First-principles data

formula & symmetry & functional & shear modulus [GPa] & tensile modulus [GPa] \\
\hline
K$_{3}$SiTe$_{3}$ & #12 & DFT-r2SCAN & 10 & 24 \\